Computed values

According to PBE+D2, a sheet of MoSeTe in P-3m1 (2 layers) has an electron affinity of 3.50 eV.
Experimentally, Fe2O3 (α, R-3c) has a work function of 5.4 eV (single crystal, (0001) face, polished and annealed). According to DFT (PBEsol), the (0001) surface plane of rhombohedral diiron trioxide (Fe2O3) in R-3c (6.6 Å slab) has an E_vac − EF of 4.05 eV.